Calculated properties

At the PBEsol level, SrCa3MgIn3 (R3m) shows a longitudinal speed of sound in a polycrystal of 3.861 km/s, a transverse speed of sound in a polycrystal of 2.243 km/s and an elastic Debye temperature of 241.4 K. According to rev-vdW-DF2, Pt2Bi3Te (P-3) has a density of states within about 0.4 eV of the Fermi level of 0.456 states/eV per atom. According to r²SCAN+rVV10, Zr4Pt4SnGeSi2 (Pm) has a volume of 19.6 Å³/atom. At the LDA level, the neutral Se_i defect in Cd6S2Se3Te (P3m1) (48-atom cell, chemical potentials of the pure elements) (remark: doubtful: it includes the strain energy of another functional's geometry) shows a formation energy of 1.17 eV. According to vdW-DF-cx, a (010) slab of CaLaNiCu (Amm2) (7.9 Å thin film) has a work function of 2.23 eV. According to rSCAN, the Ag_Sc defect in monoclinic wolframite ScNbO4 (substituted fraction x = 1/4) has a net spin moment of the cell of 2 μB and a largest spin moment on one atom of 0.763 μB. According to r²SCAN+D3(BJ)-ATM+SOC, the Zn_Ga defect (site 2 of 4) in Ga4Te3S (P-3m1) (substituted fraction x = 1/24) (remark: doubtful: it includes the strain energy of another functional's geometry) has a substitution energy of 0.59 eV. At the N12-SX level, the (0001) surface of Mg3YZn3 (P63/m) (6.8 Å film) (remark: doubtful: it includes the strain energy of another functional's geometry) shows a surface energy of 1.15 J/m2. According to PET-OMat-S (machine-learned potential), MoGeO4 (I41md) has a bulk modulus of 207 GPa. According to r²SCAN+D4, a (100) slab of CaBe2N2 (I4/mcm) (8.3 Å thin film) has a surface energy of 2.68 J/m2. According to PBEsol, WMo2Co2 (I4mm) has a density of states within about 0.2 eV of the Fermi level of 1.101 states/eV per atom, a spin polarisation near the Fermi level of -39.85 % and a largest spin moment on one atom of 0.876 μB. At the mBEEF level, the Bi_Sb defect (site 3 of 3) in In6P2AsSb3 (Pm) (substituted fraction x = 1/6) shows a theoretical gap between filled and empty levels of 0.000 eV. At the optB88-vdW level, B2 TiRu shows a density of states within about 0.4 eV of the Fermi level of 0.327 states/eV per atom. At the HSE06 level, Cd3Zn3Te4Se2 (Cm) shows a formation energy of -0.65 eV/atom. According to PBEsol, a (11-20) slab of BaAuZnIn (R3m) (9.1 Å thin film) has a surface energy of 0.67 J/m2. According to r2SCAN, Al5In2GaSb4As4 (P1) has a volume of 28.0 Å³/atom. According to PBEsol, a slab model of the (100) surface of TiCoPtGa (~10 Å thick) has a work function of 4.38 eV. According to GFN1-xTB (tight binding), the neutral Va_Ge defect (site 9 of 14) in SnGe7 (Pm) (32 atoms/cell) (remark: doubtful: a label or description may not fit the structure that was computed) has a density of states within about 0.4 eV of the Fermi level of 0.244 states/eV per atom. At the PBEsol level, the (100) surface of matlockite-type BaFI (P4/nmm) (13.8 Å film) shows a surface energy of 0.36 J/m2. According to vdW-DF2, Bi substituting for Te (next to 2 Hf and 1 Zr) in Hf3ZrS5Te3 (Pm) (1 in 6) has a theoretical gap between filled and empty levels of 0.000 eV. According to r²SCAN+D3(BJ)-ATM, the Si_Bi defect in K2AuBi (Cmcm) (substituted fraction x = 1/8) (remark: doubtful) has a theoretical widest gap near the Fermi level of 0.520 eV. At the HSE06 level, the N_O defect (3-fold site) in PdAgO3 (Cmmm) (substituted fraction x = 1/18) shows a density of states within about 0.4 eV of the Fermi level of 0.218 states/eV per atom. At the r2SCAN level, a neutral Hg interstitial in Hg3Zn5S4Te4 (Pm) (32-atom cell, from the pure elements) shows a formation energy of 2.18 eV. According to HSE06, the neutral Zn_i defect in La2Pd3ZnGe4 (P-4m2) (30-atom cell, chemical potentials of the pure elements) (remark: doubtful: it includes the strain energy of another functional's geometry) has a formation energy of 2.02 eV. At the r²SCAN+SOC level, Ti3Ta2Al2C3 (R3m) shows a density of states within about 0.4 eV of the Fermi level of 0.322 states/eV per atom. According to PET-OMAD-S (machine-learned potential), a (10-10) slab of La4AuAg2Ga (R-3m) (4.6 Å thin film) has a surface energy of 0.86 J/m2. According to r2SCAN, a (100) slab of Ba4PBiO (I4mm) (7.7 Å thin film) has a mean distance to the nearest neighbour of 2.864 Å, a distance between the film's outermost nuclei of 5.864 Å and a shortest distance between two atoms of 2.528 Å. According to OFR2, a neutral Ag vacancy in CaAg4P2 (P42/mnm) (28-atom cell, from the pure elements) (remark: doubtful: it includes the strain energy of another functional's geometry) has a formation energy of 0.46 eV. According to PBEsol, the neutral Fe_Sn defect in ZrRuFeSn (F-43m) (32 atoms/cell) (remark: doubtful: the moment doesn't fit the electron count, so bands are partly filled on this k-mesh) has a density of states within about 0.4 eV of the Fermi level of 0.651 states/eV per atom, a spin polarisation near the Fermi level of -1.95 %, a net spin moment of the cell of 4.543 μB and a largest spin moment on one atom of 3.123 μB. At the r2SCAN level, a (100) slab of Mn2Fe5Al (I4/mmm) (5.8 Å thin film) shows a density of states within about 0.2 eV of the Fermi level of 0.709 states/eV per atom, a spin polarisation near the Fermi level of -47.87 % and a largest spin moment on one atom of 3.843 μB. According to r2SCAN, the neutral Ga_Au defect in TiAu2Ga (P4/mmm) (32-atom cell, chemical potentials of the pure elements) (remark: doubtful: it includes the strain energy of another functional's geometry) has a formation energy of 0.38 eV. According to OFR2, Pd5Se2 (P-1) has a density of states within about 0.4 eV of the Fermi level of 0.652 states/eV per atom.